DFT results

compound; symmetry; case; observed; functional; result
K2Mn2O3; P21/c; -; -; DFT-r2SCAN; "density ρ 3.60 g/cm^3; formation energy ΔE_cp relative to the most competing phases 25 meV/atom; E_coh per atom 4.10 eV atom⁻¹"
Ni3MnSm4Si4; Pm; -; -; DFT (LDA); "density ρ 7.95 g/cm^3; electronic DOS g(E_F) 0.66 per eV per atom"
Fe4O6·3H2O; P1; -; -; r2SCAN+rVV10; "density ρ 3.89 g/cm^3; formation energy ΔE_cp relative to the most competing phases 76 meV/atom; E_coh per atom 4.47 eV atom⁻¹"
scacchite (manganese(II) chloride); R-3m; -; density 2.977 g/cm³ (scacchite, 298 K, specific gravity); r2SCAN+U; "density ρ 2.88 g/cm^3; formation energy ΔE_cp relative to the most competing phases -528 meV/atom"
C4H2NBr2; P-1; no spin; -; r2SCAN+D4; density ρ 2.52 g/cm^3
ThSc2S4; C2/m; -; -; DFT-r2SCAN; "density ρ 4.77 g/cm^3; E_coh per atom 5.86 eV atom⁻¹; electronic DOS g(E_F) 0.413 per eV per atom"
BaCuScSe3; C2/m; -; -; vdW-DF3-opt2; density ρ 5.48 g/cm^3
BeCuP; P4/nmm; -; -; DFT-r2SCAN; "density ρ 4.67 g/cm^3; electronic DOS g(E_F) 0.107 per eV per atom"
GaTlSr2; Fm-3m; -; -; DFT-r2SCAN; "density ρ 5.93 g/cm^3; E_coh per atom 2.57 eV atom⁻¹"
SrMn2O4; Ama2; -; -; DFT-PBEsol; density ρ 5.38 g/cm^3
RhUB; P63/mmc; -; -; DFT-PBE; "density ρ 12.76 g/cm^3; formation energy ΔE_cp relative to the most competing phases 317 meV/atom; E_coh per atom 6.36 eV atom⁻¹; electronic DOS g(E_F) 0.97 per eV per atom"
Al3ScCO4; R3m; -; -; DFT-r2SCAN; "density ρ 3.59 g/cm^3; E_coh per atom 6.30 eV atom⁻¹"
Fe2Ba2OS2F2; I4/mmm; -; -; DFT-r2SCAN; density ρ 5.17 g/cm^3
tetragonal potassium superoxide; -; -; density 2.15 g/cm³ (tetragonal, 298 K); DFT-PBE; "density ρ 2.22 g/cm^3; formation energy ΔE_cp relative to the most competing phases -54 meV/atom; E_coh per atom 3.24 eV atom⁻¹; electronic DOS g(E_F) 0.86 per eV per atom"
Sr2SiO4 (strontium orthosilicate); I4/mmm; -; Sr2SiO4 (phase not stated): density 4.5 g/cm³; DFT-PBE; "density ρ 5.14 g/cm^3; formation energy ΔE_cp relative to the most competing phases 236 meV/atom; E_coh per atom 5.67 eV atom⁻¹"
Fe2OF4; C2/m; -; -; r2SCAN+U; "density ρ 3.59 g/cm^3; formation energy ΔE_cp relative to the most competing phases 36 meV/atom"